Calculated properties

compound; symmetry; method; net spin moment [μ_B/atom]
Sn4Ni3Fe; P-3m1, trigonal; DFT-r2SCAN; 0.00
Y2PtSe5; C2/m; r2SCAN+rVV10; 0.00